formula & case & method & remark & Arrhenius activation energy referenced to the adsorbed state at 250 °C [eV] & log10 of the forward rate constant from the adsorbed state (s⁻¹) at 250 °C & log10(k_−1/s⁻¹) for the reverse step at 250 °C & log10 of the reactive sticking coefficient at 250 °C \\
\hline
OH-terminated monoclinic HfO$_2$(-111) (2.3 terminal and 2.3 bridging OH nm⁻²) & reaction Ru(tmm)(CO)3 → Ru(tmm)(CO)2* + CO (Ru(tmm)(CO)3 = tricarbonyl(trimethylenemethane)ruthenium), 1.31 nm² cell, gas at 10 Pa & transition-state theory on optB88-vdW//r²SCAN+rVV10 & r2SCAN+rVV10 missed its lab check on sticking probabilities & 1.39 & -0.3 & 10.2 & -10.5 \\